WC run on Sn, (001) surface slab, about 9 Å thick, with Bi for the outermost Sn (remark: doubtful) finished: work function Φ = 3.86 eV
DFT-PBEsol run on rock-salt YbTe(001) surface, 15.6 Å film finished: work function Φ = 3.19 eV